We ran r2SCAN on a pair made of interstitial H and vanadium on the Si site in 4H-silicon carbide (space group P63mc) (4H polytype, charge -1, nearly C3v symmetry, atom: the defect's H, with 1 V and 3 Si as neighbours) and found that its single-atom spring constant k_max along the stiffest direction with all other atoms clamped is 11.5 eV/Å², its middle eigenvalue of the on-site force-constant matrix with all other atoms held fixed is 5.47 eV/Å², its on-site force constant along the softest direction (all other atoms fixed) is 5.16 eV/Å² and its harmonic ZPE(H) − ZPE(D) is 75 meV.